We ran r²SCAN on Ti4WCo5 (P4/mmm) and found that its interband ε_2 at 0.5 eV is 58, its interband ε_2 at 0.75 eV is 26, its interband ε_2 at 1 eV is 18, its interband ε_2 at 1.25 eV is 18, its interband ε_2 at 1.5 eV is 15 and its interband ε_2 at 2 eV is 20.
We ran r²SCAN on Hf5Ru4Ag (P4/mmm) and found that its interband ε_2 at 3 eV is 14 and its interband ε_2 at 5 eV is 13.
When Ag2AuZnGa (P2_1/m) is calculated with r²SCAN, the interband ε_2 at 0.5 eV is 104, the interband ε_2 at 0.75 eV is 69, the interband ε_2 at 1 eV is 39, the interband ε_2 at 1.25 eV is 30, the interband ε_2 at 1.5 eV is 21 and the interband ε_2 at 2 eV is 19.
We ran r²SCAN on LaNiCuSi2 (I-4m2) and found that its interband ε_2 at 3 eV is 14 and its interband ε_2 at 5 eV is 11.
When Y2RhSn4 (Amm2) is calculated with r²SCAN, the interband ε_2 at 3 eV is 16 and the interband ε_2 at 5 eV is 8.7.
We ran r²SCAN on Y2Ga (I4/mcm) and found that its interband ε_2 at 0.5 eV is 39, its interband ε_2 at 0.75 eV is 30, its interband ε_2 at 1 eV is 24, its interband ε_2 at 1.25 eV is 18, its interband ε_2 at 1.5 eV is 15 and its interband ε_2 at 2 eV is 9.4.
When Sc2Ge (Pnma) is calculated with r²SCAN, the interband ε_2 at 3 eV is 13 and the interband ε_2 at 5 eV is 9.4.
We ran r²SCAN on CaAgAl4 (C2/m) and found that its interband ε_2 at 0.5 eV is 94, its interband ε_2 at 0.75 eV is 80, its interband ε_2 at 1 eV is 59, its interband ε_2 at 1.25 eV is 40, its interband ε_2 at 1.5 eV is 37 and its interband ε_2 at 2 eV is 30.
We ran r²SCAN on LuMn6Ge6 (P6/mmm) and found that its interband ε_2 at 0.5 eV is 58, its interband ε_2 at 0.75 eV is 33, its interband ε_2 at 1 eV is 32, its interband ε_2 at 1.25 eV is 30, its interband ε_2 at 1.5 eV is 28 and its interband ε_2 at 2 eV is 25.
When LaNi2SnGe (P4/nmm) is calculated with r²SCAN, the interband ε_2 at 3 eV is 9.6 and the interband ε_2 at 5 eV is 9.2.
When Co2Zn (I4/mmm) is calculated with r²SCAN, the interband ε_2 at 3 eV is 9.8 and the interband ε_2 at 5 eV is 7.0.
When BaRhPdSb2 (P4/nmm) is calculated with r²SCAN, the interband ε_2 at 3 eV is 6.8 and the interband ε_2 at 5 eV is 8.1.
When MgAu2Bi (P4/mmm) is calculated with r²SCAN, the interband ε_2 at 0.5 eV is 22, the interband ε_2 at 0.75 eV is 17, the interband ε_2 at 1 eV is 24, the interband ε_2 at 1.25 eV is 26, the interband ε_2 at 1.5 eV is 39 and the interband ε_2 at 2 eV is 30.
We ran r²SCAN on ScAu3 (I4/mmm) and found that its interband ε_2 at 3 eV is 13 and its interband ε_2 at 5 eV is 13.
We ran r²SCAN on Zr2AuAl (I4/mmm) and found that its interband ε_2 at 3 eV is 14 and its interband ε_2 at 5 eV is 9.2.
We ran r²SCAN on LaPt2Zn3 (C2/m) and found that its interband ε_2 at 3 eV is 11 and its interband ε_2 at 5 eV is 6.5.
When BaCuIn2Ge (I4mm) is calculated with r²SCAN, the interband ε_2 at 3 eV is 15 and the interband ε_2 at 5 eV is 5.5.
When Sr2IrSi (R3m) is calculated with r2SCAN+rVV10, the interband ε_2 at 0.5 eV is 39, the interband ε_2 at 0.75 eV is 16, the interband ε_2 at 1 eV is 8.2, the interband ε_2 at 1.25 eV is 6.0, the interband ε_2 at 1.5 eV is 8.3 and the interband ε_2 at 2 eV is 9.2.
When CaLaPt (P4/mmm) is calculated with r²SCAN, the interband ε_2 at 3 eV is 5.5 and the interband ε_2 at 5 eV is 5.8.
When Sc6ZnSb2 (P-62m) is calculated with r²SCAN, the interband ε_2 at 0.5 eV is 24, the interband ε_2 at 0.75 eV is 21, the interband ε_2 at 1 eV is 24, the interband ε_2 at 1.25 eV is 20, the interband ε_2 at 1.5 eV is 25 and the interband ε_2 at 2 eV is 13.
We ran r²SCAN on YNiGa3 (I-4m2) and found that its interband ε_2 at 3 eV is 16 and its interband ε_2 at 5 eV is 12.
When LaIrPdGe2 (P4/nmm) is calculated with r²SCAN, the interband ε_2 at 3 eV is 11 and the interband ε_2 at 5 eV is 9.1.
When Zr6O2N (Pnnm) is calculated with r²SCAN, the interband ε_2 at 0.5 eV is 32, the interband ε_2 at 0.75 eV is 26, the interband ε_2 at 1 eV is 25, the interband ε_2 at 1.25 eV is 23, the interband ε_2 at 1.5 eV is 19 and the interband ε_2 at 2 eV is 17.
When Sr2Zn3In (Fmmm) is calculated with r²SCAN, the interband ε_2 at 0.5 eV is 75, the interband ε_2 at 0.75 eV is 32, the interband ε_2 at 1 eV is 27, the interband ε_2 at 1.25 eV is 25, the interband ε_2 at 1.5 eV is 19 and the interband ε_2 at 2 eV is 5.6.
When TiMn2Co (F-43m) is calculated with r²SCAN, the interband ε_2 at 0.5 eV is 16, the interband ε_2 at 0.75 eV is 40, the interband ε_2 at 1 eV is 44, the interband ε_2 at 1.25 eV is 39, the interband ε_2 at 1.5 eV is 34 and the interband ε_2 at 2 eV is 28.
When Sr2Ag3ZnAl4 (P-4m2) is calculated with r²SCAN, the interband ε_2 at 0.5 eV is 48, the interband ε_2 at 0.75 eV is 34, the interband ε_2 at 1 eV is 23, the interband ε_2 at 1.25 eV is 22, the interband ε_2 at 1.5 eV is 19 and the interband ε_2 at 2 eV is 16.
We ran r²SCAN on Cr3Ni (Pm-3n) and found that its interband ε_2 at 3 eV is 25 and its interband ε_2 at 5 eV is 11.
When Ti3Rh5Pd (P6_3/mcm) is calculated with r²SCAN, the interband ε_2 at 3 eV is 34 and the interband ε_2 at 5 eV is 8.3.
When Eu3Ga8 (Immm) is calculated with r²SCAN, the interband ε_2 at 0.5 eV is 55, the interband ε_2 at 0.75 eV is 41, the interband ε_2 at 1 eV is 25, the interband ε_2 at 1.25 eV is 20, the interband ε_2 at 1.5 eV is 19 and the interband ε_2 at 2 eV is 23.
When Ba2NiRhZn6 (R-3m) is calculated with r²SCAN, the interband ε_2 at 3 eV is 9.5 and the interband ε_2 at 5 eV is 5.4.
We ran r²SCAN on Mg3Pd2PtIn3 (P-62m) and found that its interband ε_2 at 0.5 eV is 81, its interband ε_2 at 0.75 eV is 53, its interband ε_2 at 1 eV is 49, its interband ε_2 at 1.25 eV is 38, its interband ε_2 at 1.5 eV is 28 and its interband ε_2 at 2 eV is 16.
We ran r²SCAN on Ba2RhPd3As4 (P-4m2) and found that its interband ε_2 at 3 eV is 7.2 and its interband ε_2 at 5 eV is 7.8.